First-principles data

crystal	symmetry	functional	inverse screening length [Å⁻¹]
MgSc2O4	Fd-3m	a fit to the RPA's screening (on r²SCAN's bands)	1.41
YSbO4	P-1	a fit to the RPA's screening (on r²SCAN's bands)	1.43
Cs2Te3	Cmc2_1	a fit to the RPA's screening (on r²SCAN's bands)	1.07
Zn3BeTe4	P-43m	a fit to the RPA's screening (on r²SCAN's bands)	1.18